Simulation summary

Ta$_{2}$W$_{2}$Mo (I4mm, tetragonal), +3% uniaxial strain along [100] by GGA-PBEsol => DOS near E$_{F}$ (about ±0.2 eV) 0.501 states/eV per atom, strain energy E$_{s}$ 14.96 meV per atom, uniaxial tensile stress (negative in compression) 9.501 GPa
CoNi$_{2}$Ga$_{3}$ (P4/mmm, tetragonal) by r²SCAN => DOS near E$_{F}$ (about ±0.2 eV) 0.482 states/eV per atom
RhB (P$\bar{6}$m2, hexagonal) by MS2 => DOS near E$_{F}$ (about ±0.2 eV) 0.315 states/eV per atom, ⟨v$_{F}$⟩ 3.209 10⁵ m/s, intraband plasma frequency ω$_{p}$ (isotropic average) 3.262 eV, bare in-plane plasma frequency ω$_{p}$,ab 3.520 eV, bulk resistivity × MFP, directional mean 17.10 10⁻¹⁶ Ω m², resistivity–mean free path product in the basal plane 14.88 10⁻¹⁶ Ω m²
Ti$_{4}$IrAu (P4/mmm, tetragonal) by MS0 (remark: doubtful: the average over energy may be far from the value at the Fermi level itself, and can even change the other way) => DOS near E$_{F}$ (about ±0.2 eV) 0.444 states/eV per atom
TiCuZnAl (F$\bar{4}$3m, cubic) by rev-vdW-DF2 => DOS near E$_{F}$ (about ±0.2 eV) 0.554 states/eV per atom, ⟨v$_{F}$⟩ 3.270 10⁵ m/s
TiCu2Al (Fm-3m), -1.6% biaxial strain in the (001) plane by DFT-LDA => DOS near E$_{F}$ (about ±0.2 eV) 0.401 states/eV per atom, ⟨v$_{F}$⟩ 5.091 10⁵ m/s, strain energy E$_{s}$ 2.328 meV per atom, average in-plane stress (σ$_{xx}$ + σ$_{yy}$)/2 (tensile > 0) -2.140 GPa
Zr$_{2}$GaP (R$\bar{3}$m, rhombohedral) by HSE => DOS near E$_{F}$ (about ±0.2 eV) 0.226 states/eV per atom, ⟨v$_{F}$⟩ 4.176 10⁵ m/s
IrPdO4 (Cmmm), +0.75% biaxial strain in the (001) plane by r²SCAN => DOS near E$_{F}$ (about ±0.2 eV) 0.322 states/eV per atom, spin polarization near the Fermi level 1.46 %, maximum site-projected spin moment 0.505 μ_B, strain energy E$_{s}$ 1.360 meV per atom, average in-plane stress (σ$_{xx}$ + σ$_{yy}$)/2 (tensile > 0) 2.626 GPa
Zr2Mo2C3 (R-3m) by MS-B86bl => DOS near E$_{F}$ (about ±0.2 eV) 0.377 states/eV per atom
LaIrGe$_{3}$ (I4mm, tetragonal) by r2SCAN+rVV10 => DOS near E$_{F}$ (about ±0.2 eV) 0.275 states/eV per atom
Ta2Mo (P4/nmm) by GGA-PBEsol => DOS near E$_{F}$ (about ±0.2 eV) 0.867 states/eV per atom, arithmetic mean of the Voigt and Reuss shear moduli 83.85 GPa, isotropic Young's modulus in the Voigt–Reuss–Hill (VRH) scheme 224.2 GPa, elastic stiffness c11 354.5 GPa, elastic stiffness c12 179.2 GPa, elastic stiffness c13 167.6 GPa
IrAg$_{2}$CuAl$_{4}$ (P3m1, trigonal) by LDA (VWN) => DOS near E$_{F}$ (about ±0.2 eV) 0.233 states/eV per atom
La$_{2}$RhNi$_{2}$ (Immm, orthorhombic) by r2SCAN+rVV10 => DOS near E$_{F}$ (about ±0.2 eV) 0.792 states/eV per atom
CsCl-type LaIn (Pm$\bar{3}$m, cubic) by r²SCAN => DOS near E$_{F}$ (about ±0.2 eV) 0.463 states/eV per atom, ⟨v$_{F}$⟩ 4.123 10⁵ m/s, intraband plasma frequency ω$_{p}$ (isotropic average) 3.183 eV, bulk resistivity × MFP, directional mean 32.49 10⁻¹⁶ Ω m²
Hf$_{3}$TiBi$_{2}$P$_{2}$ (P3m1, trigonal) by r²SCAN => DOS near E$_{F}$ (about ±0.2 eV) 0.280 states/eV per atom
LaAuInGe2 (I-4m2) by r2SCAN-L => DOS near E$_{F}$ (about ±0.2 eV) 0.367 states/eV per atom